Within r²SCAN, orthorhombic cesium potassium actinium chloride CsKAc2Cl8 (Imma, orthorhombic) is found to have an energy of mixing from KAcCl4 and CsAcCl4 in the Fd-3m structure of -0.925 meV/atom.

Within r2SCAN+D4, the (11-20) surface of Ga3AlPAs3 (P3m1) (9.9 Å film) is found to have a calculated band gap of 1.70 eV.